Simulation summary

Task: estimate the LDA (VWN) result for HfO$_2$ (P4$_2$/nmc) (remark: doubtful: it includes the strain energy of another functional's geometry).
Answer: total-energy difference E − E_Pca21 22.17 meV per atom

Task: estimate the PBE result for ZrO2 (P42/nmc) (remark: doubtful: it includes the strain energy of another functional's geometry).
Answer: total-energy difference E − E_Pca21 14.58 meV per atom

Task: estimate the PBE+D3(BJ) result for ZrSe2 (P21/c).
Answer: total-energy difference E − E_Pca21 -33.23 meV per atom

Task: estimate the PET-MAD-S 1.6 (machine-learned potential) result for In2PAs (R3m).
Answer: total-energy difference E − E_Pca21 -130.5 meV per atom